Calculated properties

Task: estimate the HSE06-D3(BJ) on r2SCAN+rVV10 geometries result for a two-quintuple-layer α-In$_{2}$Se$_{3}$ slab (tetrahedral sides away from the van der Waals gap) during interlayer slip from AbBcA-BaCcB to AbBcA-CbAaC (compressed along the stacking direction at 8 GPa, stacking written bottom first, anions in caps) (remark: not checked against measurements; a layer's own planes slip at some shifts, so it may keep its form only by symmetry; the stacking is a saddle in r2SCAN+rVV10 once the layers' own planes may shear).
Answer: change in the electrostatic potential offset (upper vacuum plateau minus lower) -111.9 mV and switchable 2D polarisation (half the magnitude of the change in vertical dipole per unit area) 0.495 pC/m

Q: What does HSE06-D3(BJ) on r2SCAN+rVV10 geometries give for an R-type WSe$_{2}$ homobilayer switching from AbA BcB to AbA CaC stacking by interlayer sliding (compressed along the stacking direction at 1 GPa, stacking written bottom first, anions in caps) (remark: not checked against measurements)?
A: The change in the electrostatic potential offset (upper vacuum plateau minus lower) is 117.4 mV and the switchable 2D polarisation (half the magnitude of the change in vertical dipole per unit area) is 0.520 pC/m.